Calculated properties

rhombohedral Bi<sub>2</sub>FeAlO<sub>6</sub> (bismuth iron aluminum oxide) (R3, rhombohedral) was studied in PET-OMat-S (machine-learned potential) (remark: not the ground state), where its volume equals 12 A^3/atom.

Within PBEsol, tetragonal intermetallic Fe<sub>5</sub>Co<sub>4</sub>Pt (P4/mmm, tetragonal) is found to have an a of 2.755 Å, a length of lattice vector c of 15.13 Å, a density of 10.27 g cm⁻³ and a mean distance to the closest neighbouring atom of 2.441 Å.

monoclinic Ba<sub>2</sub>BiVO<sub>6</sub> (barium bismuth vanadium oxide) (Pm, monoclinic) was studied in PBEsol, where its volume equals 18 A^3/atom.

Within GW (G₀W₀@PBEsol), orthorhombic Li<sub>2</sub>TaNbO<sub>6</sub> (lithium tantalum niobium oxide) (Amm2, orthorhombic) (+1.5% biaxial strain in the (100) plane) is found to have a theoretical smallest direct gap of 5.779 eV.

trigonal LaIn<sub>2</sub>N<sub>3</sub> (lanthanum indium nitride) (P-3m1, trigonal) was studied in PBE, where its elastic stiffness coefficient c<sub>33</sub> equals 244.8 GPa, its elastic stiffness coefficient c<sub>44</sub> equals 54.72 GPa, its polycrystalline Poisson's ratio ν (Hill average) equals 0.319, its v<sub>L</sub> (polycrystal) equals 5.239 km s⁻¹, its isotropic aggregate V<sub>S</sub> equals 2.704 km s⁻¹ and its Debye temperature (elastic) equals 367.0 K.

hexagonal Hf<sub>3</sub>As<sub>2</sub>S<sub>3</sub> (P-62m, hexagonal) was studied in MACE-MPA-0 (machine-learned potential), where its volume equals 20 A^3/atom.

BaCaZr2O6 (Amm2) was studied in SevenNet-0 (machine-learned potential), where its lowest ω<sub>opt</sub>(Γ) (< 0 if imaginary) equals -90.75 cm-1.

rhombohedral PbLa<sub>2</sub>SnO<sub>6</sub> (lead lanthanum tin oxide) (R3, rhombohedral) was studied in LDA, where its density equals 7.480 g cm⁻³, its mean distance to the closest neighbouring atom equals 2.168 Å, its a equals 5.970 Å, its length of lattice vector c equals 15.10 Å and its mean distance d<sub>avg</sub> of the 6 nearest atoms from the La site equals 2.430 Å.

Within PBEsol, Al2AsSb (P-4m2) (remark: without LO-TO splitting) is found to have a top zone-centre optical mode of 356 cm-1.

zinc-blende ZnSe (+1% biaxial strain in the (001) plane, other dimensions held) was studied in Stillinger-Weber (force field), where its strain energy per atom equals 1.997 meV/atom and its mean in-plane stress (negative in compression) equals 1.398 GPa.

Pb2NiMoO6 (I4/m) was studied in r2SCAN, where its net magnetization equals 0.0 μB/atom.

tetragonal intermetallic CoCu (P4/nmm, tetragonal) was studied in PBEsol, where its Drude ħω_p (c-axis component) equals 5.738 eV, its ρ × λ (directional average) equals 6.395 10⁻¹⁶ Ω m², its product of resistivity and electron mean free path in the ab plane equals 5.716 10⁻¹⁶ Ω m² and its ρλ product along [001] equals 8.387 10⁻¹⁶ Ω m².

Within PBEsol, cubic SrTiO3 (Pm-3m) (-2.4% uniaxial strain along [111]) is found to have a strain energy per atom of 6.447 meV/atom and a σ<sub>uniaxial</sub> (tensile > 0) of -7.085 GPa.

Within PBEsol, orthorhombic intermetallic Ru<sub>4</sub>IrNi<sub>3</sub> (Fmm2, orthorhombic) (-3% biaxial strain in the (010) plane) is found to have an a of 5.106 Å, a cell length b of 8.488 Å, a length of lattice vector c of 8.873 Å, a density of 13.34 g cm⁻³, a mean distance to the closest neighbouring atom of 2.530 Å and a minimum first-shell distance around Ir of 2.547 Å.

Within WC, a freestanding sheet of InSbSeTe<sub>2</sub> (remark: doubtful) is found to have an ionization potential of 5.4 eV.

orthorhombic intermetallic NbSn<sub>2</sub> (Fddd, orthorhombic) (-2.4% uniaxial strain along [001]) was studied in vdW-DF2, where its mean density of states in a window of roughly ±0.4 eV centred on E<sub>F</sub> equals 0.518 states/eV per atom.

Within SCAN, cubic Sr<sub>2</sub>PbZrO<sub>6</sub> (strontium lead zirconium oxide) (Fm-3m, cubic) is found to have a directional harmonic mean hole mass ⟨1/m<sub>h</sub>*⟩⁻¹ of 1.297 m_0.

trigonal TiO<sub>2</sub> (titanium oxide) (P3<sub>2</sub>21, trigonal) (+2.4% biaxial strain in the (11-20) plane) was studied in PBEsol, where its a equals 5.772 Å, its length of lattice vector c equals 6.424 Å, its density equals 2.209 g cm⁻³, its mean distance to the closest neighbouring atom equals 1.814 Å, its minimum first-shell distance around Ti equals 1.809 Å and its longest Ti bond length in the first coordination shell equals 1.821 Å. In experiments on unstrained TiO2 (rutile, P42/mnm), the density is 4.3 g/cm³ (298 K).

beta-Si3N4 (P63/m) was studied in PBEsol, where its theoretical E<sub>g</sub> equals 4.2 eV. As measured, Si3N4 (amorphous) has a band gap of 5.0 eV (298 K).

Within LAK, SnGeSiS6 (Cc) (-2% biaxial strain in the (001) plane) is found to have an electron effective mass of 0.65 m_0.

BeHgZn2Te4 (C2, #5) ((001) in-plane biaxial strain of +2.4%) was studied in PBEsol, where its directional harmonic mean hole mass ⟨1/m<sub>h</sub>*⟩⁻¹ equals 0.157 m_0, its strain energy per atom equals 9.086 meV/atom and its mean in-plane stress (negative in compression) equals 2.176 GPa.

Within LDA, hexagonal CdS (cadmium sulfide) (P6<sub>3</sub>/mmc, hexagonal) (+1% uniaxial strain along [11-20]) is found to have a theoretical smallest direct gap of 0.471 eV. Measurements on unstrained CdS (greenockite, P63mc) find a band gap of 2.4 eV.

Within HSE06, cubic perovskite CaZrO<sub>3</sub> is found to have a theoretical smallest direct gap of 5.345 eV.

Within PET-OMAD-S+D3(BJ) (machine-learned potential), double perovskite Cs<sub>2</sub>NaInCl<sub>6</sub> (+1.6% biaxial strain in the (001) plane) is found to have a strain energy per atom of 2.405 meV/atom and a mean in-plane stress (negative in compression) of 0.840 GPa.

Within MACE-MPA-0 (machine-learned potential), tetragonal Ba<sub>2</sub>LaCu<sub>2</sub>NbO<sub>8</sub> (P4/mmm, tetragonal) (remark: without LO-TO splitting) is found to have a top zone-centre optical mode of 604 cm-1.

pyrochlore Cd<sub>2</sub>Ta<sub>2</sub>O<sub>7</sub> (+3% uniaxial strain along [110], other dimensions held) was studied in MACE-MPA-0 (machine-learned potential), where its strain energy per atom equals 9.750 meV/atom and its σ<sub>uniaxial</sub> (tensile > 0) equals 7.599 GPa.

Within PBEsol, a freestanding sheet of CrTe<sub>2</sub> (chromium telluride) (remark: not the ground state) is found to have a vacuum work function of 5.1 eV.

Within PBEsol, trigonal InAl<sub>5</sub>N<sub>5</sub>P (P3m1, trigonal) is found to have a K<sub>0</sub> of 153 GPa.

Within PBEsol, rhombohedral CdCoO<sub>2</sub> (cadmium cobalt oxide) (R-3m, rhombohedral) (+3.6% biaxial strain in the (0001) plane, other dimensions held) is found to have a net magnetization of 0.8 μB/atom.

NaLiAg2In4S8 (C2) (+3% biaxial strain in the (001) plane) was studied in PBEsol+D3(BJ), where its theoretical E<sub>g</sub> equals 1.0 eV.

Within optB86b-vdW, tetragonal Zr<sub>2</sub>NTe (P4/mmm, tetragonal) is found to have a volume of 19 A^3/atom.

MoZr2N3 (P-3m1) was studied in PBE, where its volume equals 11 A^3/atom.